{"compound": "In-Ga-Zn oxide (amorphous, 2:1:3 metal atomic ratio)", "system": "Zn atom (neighbours O at 1.90, 1.92, 1.99 and 2.12 Å; nearest metal Ga at 2.83 Å; 6.59 Å from the defect) at an O vacancy (charge +1; the missing O was bonded to 3 In and 1 Zn; nearest metals In at 2.3 Å, In at 2.4 Å, Zn at 2.5 Å, In at 2.8 Å and Ga at 3.0 Å)", "method": "HSE06 on r²SCAN geometries", "remark": "a learned potential made the glass; this form is never the stable one in HSE06", "s-like net spin within the atom's PAW radius [electrons]": -0.001, "p-electron spin moment of the atom within its PAW sphere [electrons]": -0.001, "spin-up minus spin-down d occupation in the atom's PAW sphere [electrons]": 0.003}